DFT results

Si substituting for Mo at the coincidence interface of tetragonal MoSi2(110) with Ta-terminated WC-type TaN(0001), one antisite atom per 0.71 nm², matched at 4:9 surface cells, rotated by 0.1°, TaN strained by 2.8% and 2.5% by r2SCAN (remark: this method missed its lab check; an idealized interface, with no sites tried inside the TaN; the host has moments that may be an artifact; the conductor would break within itself first) => Rice–Wang ΔW_sep per antisite atom (MoSi2 fracture surface, < 0 embrittling) -0.45 eV, work-of-separation change per unit area with the antisite atom on the MoSi2 fracture surface -0.10 J m⁻²
amorphous multicomponent oxide with In, Ga and Zn cations in a mole ratio of 2:1:2, H atom (of a hydroxyl; nearest O at 0.985 and 1.74 Å; its O has In at 2.08 Å (which has 4 O), In at 2.15 Å (6 O)) at interstitial H (charge +1; as a hydroxyl; nearest metals Ga at 2.4 Å, In at 2.4 Å, In at 2.7 Å, Zn at 2.8 Å and Zn at 3.0 Å) by LAK on r²SCAN geometries (remark: such values missed their lab check, which had only other elements; a learned potential made the glass) => nuclear quadrupole coupling constant C_Q of ²H 0.231 MHz, quadrupolar asymmetry parameter η_Q 0.07
α-cristobalite SiO2(101) with 4.9 single silanols per nm², surface O atom (bonded to H, and to S of the adsorbate; accepting an H bond from O, donating an H bond to O; 0.5 Å above the adsorbate-free surface's top heavy atom) beside reacted atomic S (turned into HOS (with OH from the slab, on Si)), coverage 0.61 per nm² by PBEsol ΔSCF on r²SCAN+rVV10 geometries (remark: its lab check passed, but had no case like this; other products may be lower) => O 1s core-electron binding energy (CEBE) from the adsorbate-free substrate's vacuum level on a scale anchored to one measured line 538.64 eV, E_B(O 1s) − E_B(substrate O 1s) 0.70 eV
a shorted capacitor of wurtzite AlN (0001) between N-ended NbN(111) electrodes, 8 cation planes thick, rock-salt NbN strained to fit the film, abrupt single-domain model, planes counted from the interface that the polarization points away from by r²SCAN+rVV10 (remark: not checked against measurements; an electrode reconstructed) => average cation Bader charge in cation layer 7 2.40 e, average cation Bader charge in cation layer 8 2.40 e
gas-phase reaction Zn(OMe)2 + HF → ZnF(OMe) + MeOH by transition-state theory on PBE0-D3(BJ) (remark: not checked against measurements; the saddle lies below the separated products; the reactants first form a complex; the barrier from the reactants' complex may be much higher) => log10 of the pseudo-first-order rate constant in s⁻¹ at 100 Pa of co-reactant and 400 °C 6.8
tantalum monophosphide (No. 109), isolated [110] wire in vacuum, 1.24 nm in diameter,, 36 atoms per unit cell, composition Ta18P18 by r2SCAN (remark: not checked against measurements; partly reconstructed from the ideal cut) => E − E_bulk per atom at 0 K 0.631 eV per atom, effective surface energy γ_eff at 0 K (excess energy per nominal area) 1.99 J m⁻²
P42/nmc tetragonal ZrO2 containing 9.38% titanium on the metal sites, zero external stress, random alloy modelled by one Zr29Ti3O64 SQS by r²SCAN+rVV10 => ρ 5.912 g/cm^3
outward nitrogen transport at the (111)-oriented rhodium surface, N coverage 1.8 nm⁻², lowest-energy subsurface site (depth ≤ 2.15 Å) → lowest-energy adsorption site by r²SCAN+rVV10 on rescaled rev-vdW-DF2 geometries (remark: the slab may have a lower magnetic state) => ZPE-uncorrected overall barrier 0.11 eV
clean (111) surface of Al, reaction SiMe3(NMe2) → SiMe3* + NMe2* (dissociative adsorption), 1.10 nm² simulation cell by r²SCAN+rVV10 => transition-state interatomic distance of the Si–N bond broken in the reaction 2.33 Å, lower bound on the imaginary frequency of the transition state 155 cm⁻¹
low-density amorphous InGaZnO4 (4.75 g/cm³), O atom (of a hydroxyl; neighbours Ga at 1.92 Å (which has 4 O), In at 2.21 Å (5 O); H at 0.992 Å; 0.99 Å from the defect) at interstitial H (charge -1; as a hydroxyl; nearest metals Ga at 2.5 Å, Zn at 2.7 Å, In at 2.8 Å, In at 3.1 Å and In at 3.1 Å) by r2SCAN (remark: such values missed their lab check; a learned potential made the glass; metals trap two of the electrons, and in HSE06 such forms are almost never as stable as charge +1; includes a lasting rearrangement of the glass) => NQCC C_Q for ¹⁷O 6.45 MHz, quadrupolar asymmetry parameter η_Q 0.63
Cl on O's site in a stack of monoclinic HfO2(010) between TiN(001) electrodes, interface #1, 10.3 Å from the electrode's outermost atomic layer, in the monoclinic phase of HfO2, CN = 3 (Hf), 9.4×10¹³/cm² by HSE06 (remark: one site in one model; not checked against measurements) => defect formation energy, E_F set by the metal electrode, μ from the total energies of the Cl2 and O2 molecules 5.96 eV
YNi2Si2 (I4/mmm) by r²SCAN + SOC (remark: not checked against measurements) => squared Drude plasma frequency (ħω_p)² along a 21.0 eV², square of the intraband plasma energy along the c axis 34.5 eV²
amorphous In3GaZn2O8 with an amorphous Al2O3 overlayer, O atom (bonded to 1 H at 0.98 Å, 1 Zn at 1.95 Å and 1 In at 2.16 Å; bonded to the added H; 4.1 Å into the amorphous In3GaZn2O8 from the interface) at an O vacancy with added 2 H (charge +2; 6.0 Å into the amorphous In3GaZn2O8 from the interface) in a stack by r²SCAN ΔSCF on HSE06 geometries (remark: atoms' shifts narrowly missed their lab check; one small model of the interface; includes a wider rearrangement of the stack; the passivant doesn't stay bonded at the defect) => O 1s BE shift (reference: mean peak position inside the amorphous In3GaZn2O8, defect absent) 1.90 eV
e + AlF2Br → F + AlFBr+ + 2e (dissociative ionization, gas phase) by ωB97M-V//ωB97X-D3(BJ) (remark: not checked against measurements) => thermochemical threshold E_th(0 K) 14.54 eV
CuAl2 (I4/mcm), N migration by the interstitial mechanism, at the highest saddle for diffusion along [001], N next to 5 Al by r2SCAN => vibrational quantum of N for the lower of two modes orthogonal to the reaction coordinate (rigid host) 64 meV, vibrational quantum of N for the higher of two modes orthogonal to the reaction coordinate (rigid host) 71 meV
elemental iron (No. 229), under (110)[1-11] shear, all other stress components relaxed by RPBE (remark: not checked against measurements; functionals differ widely for this metal) => γ_eng at τ_peak 17.5 %
a-Al2O3 (7.2 OH/nm²), trimethylgallium adsorbed, 1.11 nm² periodic slab model by transition-state theory on rev-vdW-DF2//r²SCAN+rVV10 (remark: not checked against measurements; includes a surface proton's move; one patch of a glass that a learned potential made; the slab has a lower form) => molecular desorption activation energy from the local Arrhenius slope at 250 °C 0.94 eV, log10(k_des/s⁻¹) for molecular desorption at 150 °C 7.1, log10(k_des/s⁻¹) for molecular desorption at 250 °C 9.3, log10(k_des/s⁻¹) for molecular desorption at 350 °C 10.7, log10(k_des/s⁻¹) for molecular desorption at 450 °C 11.7
gas-phase reaction Zr(NHMe)(OMe)3 → Zr(OMe)3 + NHMe by a collision-limit estimate on ωB97M-V//PBE0-D3(BJ) (remark: not checked against measurements) => log₁₀ of the upper-bound high-pressure-limit rate coefficient in s⁻¹ at 200 °C -22.0, log₁₀ of the upper-bound high-pressure-limit rate coefficient in s⁻¹ at 300 °C -14.7, log₁₀ of the upper-bound high-pressure-limit rate coefficient in s⁻¹ at 400 °C -9.6
hydroxylated monoclinic HfO2(-111) surface (2.3 terminal OH/nm², 2.3 bridging OH/nm²), surface O atom (bonded to H and Hf, and to Ga of the adsorbate; accepting an H bond from O; 0.1 Å above the adsorbate-free surface's top heavy atom) beside intact adsorbed GaMe3, coverage = 0.76/nm2 by r²SCAN on r²SCAN+rVV10 geometries => Q_Bader of O (ground state) -1.30 e, final-state partial charge on O from Bader analysis, including the charge of the core hole -0.88 e
ZnEt2 adsorbed on Mo(110), with half a layer of O in threefold hollows (2×1), molecular adsorption, coverage 0.89 nm⁻² by vdW-DF2 (remark: not checked against measurements; at best metastable, as a reacted form is lower in r2SCAN+rVV10) => E_slab+ads − E_slab − E_ads,free -0.56 eV
dissociation of adsorbed (CH3)3CNH into (CH3)3CN* and H* on Si-terminated Mo5Si3(110) by RPBE//rev-vdW-DF2 => activation energy (E_a) relative to the adsorbed reactant state 1.40 eV
SnO2 (space group P42/mnm) with 3.12% of the Sn atoms replaced by Ta (8.6×10²⁰ cm⁻³), periodic neutral impurities, r2SCAN lattice of the undoped host, spin-orbit coupling neglected by LAK on r²SCAN geometries (remark: not checked against measurements; the Fermi level is uncertain) => E_F − E_C 1.039 eV
zincblende GeSi, Fe_{Si} defect by HSE06 (remark: a further charge may be stable; a charge may not be stable; this method missed its lab check) => lower end of the stable charge-state range -2 e
Pt(111) (clean surface), reaction H2 → H* + H*, 1.07 nm² periodic slab model by RPBE//r²SCAN+rVV10 (remark: not checked against measurements; its electronic state is in doubt) => reaction energy from the separated reactants to the adsorbed products -0.53 eV
gas-phase reaction V(NiPr2)4 → VH(NiPr2)3 + iPrN=CMe2 by ωB97M-V//PBE0-D3(BJ) (remark: not checked against measurements) => ΔH‡_298K for a single step 202.5 kJ/mol, activation Gibbs energy ΔG‡ at 298 K and 1 bar for a single step 205 kJ/mol, activation Gibbs energy ΔG‡ at 500 K and 1 bar for a single step 206 kJ/mol, activation Gibbs energy ΔG‡ at 700 K and 1 bar for a single step 207 kJ/mol
one H2 molecule on free-standing monolayer h-BN with a four-atom hole (one N and its three neighbours) whose 6 rim atoms each carry one H by transition-state theory on rev-vdW-DF2 on r²SCAN+rVV10 geometries (remark: not checked against measurements; rough, by a factor of ten or more; no tunnelling) => log10 of the permeation rate per pore in s⁻¹ from the gas at 1 bar and 25 °C -1.3, log10 of the permeation rate per pore in s⁻¹ from the gas at 1 bar and 400 °C 3.7
Cu(111) (clean surface), methoxo(methyl)bis(methylcyclopentadienyl)hafnium adsorbed on a full inhibitor layer of acetic acid (bound by AcOH → C2H3O2* + ½ H2; 6.7 per nm²), less one molecule per cell,, supercell area 1.48 nm², p_gas = 10 Pa by transition-state theory on r²SCAN+rVV10 (remark: not checked against measurements; the inhibitors move aside, over an unknown barrier; with estimated vibrations) => log10(θ) at adsorption-desorption equilibrium for the intact molecule, 250 °C, reactions ignored -8.3
CaGa2 (No. 194), structure optimized with r2SCAN by PBEsol + Boltzmann transport with a constant relaxation time (remark: the same calculation in r2SCAN missed its lab check on Hall coefficients for a constant mean free path; the mean Hall coefficient's sign depends on the scattering that is assumed) => ordinary R_H at 295 K (H ∥ a, low-field limit, negative if electron-like) 25.3 ×10⁻¹⁰ m³/C, ordinary weak-field Hall coefficient at 295 K with the field along the c axis (negative for electron-like carriers) 5.54 ×10⁻¹⁰ m³/C, directionally averaged low-field Hall coefficient R_0 at T = 295 K 18.7 ×10⁻¹⁰ m³/C
amorphous Ga2O3 (a-Ga2O3), Ga atom (bonded to 5 O; to 4 O without the defect; 3.18 Å from the defect) at interstitial H (charge +1; as a hydroxyl; nearest metals Ga at 2.3 Å, Ga at 2.6 Å, Ga at 2.7 Å, Ga at 2.8 Å and Ga at 2.9 Å) by LAK on r²SCAN geometries (remark: such values missed their lab check; a learned potential made the glass; includes a lasting rearrangement of the glass) => quadrupole interaction constant C_Q of the ⁷¹Ga nucleus 22.3 MHz
H interstitial in 1:3:6 (In:Ga:Zn) amorphous In-Ga-Zn oxide, charge state -1, H bonded to two Zn atoms (1.68 and 1.68 Å), closest O 2.28 Å away from H by r2SCAN (remark: a learned potential made the glass; this method's wavenumbers just missed their lab check) => highest harmonic vibrational frequency of H 1434 cm⁻¹, Bader atomic charge of H -0.41 e
threefold-coordinated Si atom bonded to two Si and one O, close to the interface of HfO2/SiO2 on Si(001), 0.6 Å into the Si from interface 1, the upper (001) face of Si against SiO2, total charge +1, reaction: Si-H + H in a bond of the channel → bare Si + H2 by HISS (remark: one path at one site in one model; the reactants have a lower arrangement; the same calculation in HSE06 missed its lab check) => energy barrier from the initial state to the transition state 1.06 eV, ΔE = E_final − E_initial 0.28 eV
dissociative electron capture by gaseous SiFClI to give SiFI + Cl⁻ by PBE0-D3(BJ)//ωB97X-D3(BJ) (remark: not checked against measurements) => thermochemical threshold E_th(0 K) -0.52 eV